Zn2CdBe2Te5 (I-4m2, tetragonal) | PBEsol | calculated minimum direct band gap 1.446 eV
HgMg3Se4 (P-43m, cubic), (111) biaxial strain, ε = +2.4% | HSE06 | calculated minimum direct band gap 2.049 eV
Zr3Se4TeS (Cm) | HSE06 | calculated minimum direct band gap 1.619 eV
ZnCdMgS3 (P1, triclinic) | HSE06 | calculated minimum direct band gap 3.291 eV